[transition-state theory on ωB97M-V//r2SCAN+rVV10] methylated a-SiO2 slab modeling SiOCH, bearing 2.8 Si-CH3 groups and 1.4 OH groups per nm², reaction O-H* + BCl3 → O-BCl2* + HCl, 1.45 nm² cell, gas at 10 Pa (remark: r2SCAN+rVV10 missed its lab check on sticking probabilities; one patch of a glass that a learned potential made; the slab may have a lower form): E_a(from adsorbed state, 250 °C) in the Arrhenius rate law = 0.64 eV, log10 of the rate constant from the adsorbed state in s⁻¹ at 250 °C = 6.8, common logarithm of the rate coefficient for the reverse process (per second) at 250 °C = 1.3, log10 γ (γ = reaction probability per collision) at 250 °C = -6.0